r2SCAN meta-GGA predicts that the W_Si defect in thortveitite-type indium disilicate (16.7% W doping) has a unit-cell parameter a of 6.620 Å, a cell length b of 8.719 Å, a cell length c of 4.853 Å, an average distance from the dopant site to its 4 nearest neighbors of 1.882 Å and a per-atom volume change ΔV/V_0 of 3.735 %. DFT (PBEsol) predicts that La3Ag2Zn (P4/mmm) has a formation energy per atom of -0.25 eV per atom. optB88-vdW predicts that the La_i[0] defect in LaO9Ta3 (Pnma, orthorhombic) (52-atom host supercell, chemical potentials taken from the elemental phases) (remark: doubtful: it includes the strain energy of another functional's geometry) has a defect formation enthalpy ΔH_f of -0.22 eV. r2SCAN+D3(BJ) gives an ultrathin sheet of S8Se2Sn5 (C2/m, monoclinic) (2-layer slab) an ionization potential (IP) of 6.52 eV.